HSE06@PBE run on PbI2, sheet finished: ionization potential (IP) = 6.73 eV
DFT (PBE) run on VS2, sheet, cell parameters taken from TaS2 finished: ionization potential (IP) = 5.95 eV
PW91 run on VReSe2S2, sheet (remark: doubtful) finished: ionization potential (IP) = 5.29 eV
SCAN run on TiSn2S3Se3, sheet (remark: doubtful) finished: ionization potential (IP) = 6.41 eV
revPBE run on GaCl3, sheet finished: ionization potential (IP) = 7.84 eV
DFT (PBE) run on ordered Cd0.25Zn0.75O, sheet (remark: doubtful) finished: ionization potential (IP) = 5.27 eV
DFT (PBE) run on NbReS4, sheet, in-plane εxx = εyy = +0.8% finished: ionization potential (IP) = 5.66 eV
HSE06@PBE run on PbS, sheet finished: ionization potential (IP) = 4.88 eV
DFT (PBE) run on Zr2S2SeTe, sheet, in-plane εxx = εyy = +3% (remark: doubtful) finished: ionization potential (IP) = 5.29 eV
DFT (r2SCAN) run on CdF2, sheet, in-plane εxx = εyy = +1% finished: ionization potential (IP) = 9.03 eV
HSE06@PBE run on PbSO4, sheet finished: ionization potential (IP) = 8.20 eV
HSEsol run on GeSe, sheet, +1.5% biaxial strain in its plane finished: ionization potential (IP) = 4.79 eV